We ran r2SCAN meta-GGA on Sr₂Pb (P6₃/mmc) (remark: only rough, in a semimetal) and found that its ratio of the second-greatest to the greatest of the three principal plasma energies is 0.96.